{"formula": "As2Se3", "sg": "C2/m", "case": "W on As's site, on the 4i site with 6 Se neighbours at a mean 2.68 Å", "xc": "DD-RSH-CAM", "nearest-neighbor W-Se distance (charge state +3) [Å]": 2.33, "off-center distance of the W dopant, charge state +3 [Å]": 0.02, "nearest-neighbor W-Se distance (charge state +1) [Å]": 2.53, "off-center distance of the W dopant, charge state +1 [Å]": 0.15, "nearest-neighbor W-As distance (charge state -1) [Å]": 2.60, "off-center distance of the W dopant, charge state -1 [Å]": 0.56}
{"formula": "monoclinic HfO2", "sg": "P21/c", "case": "N on O's site, on the O site with 3 Hf neighbours at a mean 2.08 Å, net spin 1 μB at charge +2 and 0 μB at charge +1, in a metastable form at charge +2", "xc": "r2SCAN", "remark": "one charge is never the lowest (negative U); from an extrapolated curve; such values missed their lab check", "lattice relaxation energy in charge state +2, starting from the relaxed structure of charge state +1 [eV]": 1.14, "Huang–Rhys factor S for relaxation in charge state +2 from the geometry of charge state +1": 28}
{"formula": "As on Se's site in free-standing monolayer 1T-ZrSe2", "xc": "r2SCAN+rVV10", "remark": "a shallow level, mostly set by the cell's size; depends on the cell's size; one charge is never the lowest in HSE06 (negative U); such values missed their lab check", "acceptor level (0/−1) above Ev [eV]": 0.19, "acceptor level (0/−1) below Ec [eV]": 0.65, "absolute (0/-1) transition level (vacuum level = 0) [eV]": -5.80}
{"formula": "gas-phase dissociation InMe(iBu) → In(iBu) + CH3", "xc": "B2GP-PLYP-D3(BJ)//ωB97X-D3(BJ)", "remark": "not checked against measurements", "bond dissociation energy (BDE) at 0 K [eV]": 1.04}
{"formula": "Ta(NH₂)I₂* → Ta(NH)I₂* + H* on the N-terminated ε-TaN(101̄1) surface", "xc": "rev-vdW-DF2", "remark": "this method missed its lab check", "energy barrier for the surface reaction from the adsorbed initial state [eV]": 0.61}
{"formula": "free-standing α-Al₂O₃(101̄0) slab (corundum, R3̄c) with 12 cation layers", "case": "clean surfaces, biaxial strain ε = -2%, indices of the 4.8 × 4.8 × 13.0 Å bulk cell", "xc": "r2SCAN+rVV10", "remark": "not checked against measurements", "in-plane stress along the 4.66 Å cell edge in the bulk crystal at the same strain (tensile positive) [GPa]": -11.34, "bulk stress σyy at the same strain (y in-plane and perpendicular to the 4.66 Å cell edge, tension positive) [GPa]": -11.93, "magnitude of σxy in the identically strained bulk (x along the 4.66 Å cell edge, y in-plane) [GPa]": 0.01, "σ_surf along the 4.66 Å cell vector (tension-positive convention) [N/m]": 5.54, "surface stress in the in-plane direction orthogonal to the 4.66 Å edge of the surface cell (positive values tensile) [N/m]": 6.39, "absolute off-diagonal component of the surface stress tensor, with one axis along the 4.66 Å cell edge [N/m]": 0.01}
{"formula": "ceria (cerium(IV) oxide)", "sg": "No. 225", "case": "Cᵢ", "xc": "HSE06", "remark": "r2SCAN misplaces the host's 4f levels; a lower state may be missing; the host's gap may be too narrow; this method missed its lab check", "transition level (+4/+3) above Ev [eV]": 2.63, "transition level (+4/+3) below Ec [eV]": 1.00}
{"formula": "Ge(100)-(2×1), with one H on each dimer atom", "case": "etch step (*Ge)2(*GeH)GeH + H2O(g) + H2O(g) → (*Ge)2GeH(OH) + *GeH2 + H2O(g) (H2O breaking the Ge-Ge dimer bond, with a second H2O as the proton's relay), 1.28 nm² cell", "xc": "r2SCAN+rVV10", "length of the newly formed Ge–O bond in the product [Å]": 1.81, "length of the newly formed Ge–H bond in the product [Å]": 1.53}
{"formula": "methylated amorphous SiO₂ as a model for SiOCH, with 2.8 Si–CH₃ nm⁻² and 1.4 OH nm⁻²", "case": "reaction O-H* + Ru(cymene)(chd) → O-Ru(cymene)(chd·H)* (Ru(cymene)(chd) = (1,3-cyclohexadiene)(p-cymene)ruthenium) at a full inhibitor layer of (dimethylamino)trimethylsilane (bound by SiMe3(NMe2) + H* → SiC3H9* + C2H7N; 0.7 per nm²), 1.45 nm² of surface per supercell", "xc": "rev-vdW-DF2//r2SCAN+rVV10", "remark": "not checked against measurements; one patch of a glass that a learned potential made; the slab may have a lower form", "ΔE_rxn (separated reactants → adsorbed products) [eV]": -0.28}
{"formula": "otherwise hydrogen-covered silicon (001)-(2×1) surface", "case": "reaction Ge2H6(g) → GeH3* + GeH3* (dissociative adsorption; GeH3 goes to the Si atom and GeH3 to the Sn atom) at the two atoms of one dimer (bare Si and bare Sn), slab model with a 2.36 nm² lateral cell", "xc": "r2SCAN+rVV10", "Ge-Si bond length of the newly formed bond in the product [Å]": 2.38, "Ge-Sn bond length of the newly formed bond in the product [Å]": 2.60}
{"formula": "a-In–Ga–Zn–O with cation ratio In:Ga:Zn = 1:1:4", "case": "In atom (with a share of the trapped electrons; neighbours O at 2.21, 2.26, 2.31 and 2.65 Å; nearest metal Zn at 2.97 Å; 2.1 Å from the defect) at an O vacancy holding one H (charge -1; as H on metal; the missing O was bonded to 1 In, 1 Ga and 1 Zn; nearest metals Ga at 2.0 Å, In at 2.1 Å, Zn at 2.4 Å, In at 3.2 Å and Zn at 3.5 Å)", "xc": "LAK ΔSCF on r2SCAN geometries", "remark": "not checked against measurements; a learned potential made the glass; it may ionize in a larger cell; metals trap two of the electrons, and in HSE06 such forms are almost never as stable as charge +1; without the cell's charged background, about 0.2 eV higher per unit of positive charge", "In 3d chemical shift in binding energy, referenced to the average of all In sites in the defect-free film [eV]": -0.97}
{"formula": "gaseous ZnBr2", "case": "name: zinc dibromide", "xc": "binary-encounter-Bethe (BEB) theory on Hartree-Fock orbitals with an ωB97M-V threshold", "remark": "not checked against measurements", "12 eV total electron ionisation (EI) cross-section [Å²]": 0.362, "15 eV total electron ionisation (EI) cross-section [Å²]": 2.21, "20 eV total electron ionisation (EI) cross-section [Å²]": 4.92, "30 eV total electron ionisation (EI) cross-section [Å²]": 8.01, "50 eV total electron ionisation (EI) cross-section [Å²]": 10.2, "70 eV total electron ionisation (EI) cross-section [Å²]": 10.5}
{"formula": "the reaction Rh(EtCp)(cod)(g) + 15 HCOOH(g) → Rh(s) + 30 CO(g) + 51/2 H2(g)", "case": "cod: 1,5-cyclooctadiene", "xc": "RPBE//rev-vdW-DF2", "remark": "this method missed its lab check, putting depositions too far uphill", "reaction energy (electronic) [eV]": 32.16, "thermodynamic driving force as ΔG of reaction at 200 °C, each gas at 1 bar [eV]": -0.85, "thermodynamic driving force as ΔG of reaction at 300 °C, each gas at 1 bar [eV]": -6.34, "thermodynamic driving force as ΔG of reaction at 400 °C, each gas at 1 bar [eV]": -11.87}
{"formula": "gas-phase dissociative ionization e⁻ + GeH2(NMe3) → GeH2⁺ (as loosely held pieces) + NMe3 + 2 e⁻", "xc": "r2SCAN-D4//ωB97X-D3(BJ)", "remark": "not checked against measurements", "reaction threshold energy from thermochemistry at 0 K [eV]": 10.18}
{"formula": "gaseous GaCpMe2", "case": "name: (cyclopentadienyl)dimethylgallium", "xc": "ωB97M-V without VV10//ωB97X-D3(BJ)", "electric dipole moment [D]": 1.01}
{"formula": "vapor-phase elimination of atomic F from GeFBr₃ to give GeBr₃", "xc": "PBE0-D3(BJ)//ωB97X-D3(BJ)", "remark": "not checked against measurements", "bond dissociation energy (BDE) at 0 K [eV]": 4.75}